Calculated properties

| Crystal | System | Theory | Remark | Interaction energy (1.8 Å apart) [eV] | Interaction energy (2 Å apart) [eV] | Interaction energy (2.2 Å apart) [eV] |
|---|---|---|---|---|---|---|
| an isolated pair of neutral Al and Tc atoms | lowest electronic state found, relative to the separate atoms | scalar-relativistic PBE0 | not checked against measurements | 0.677 | -1.372 | -2.046 |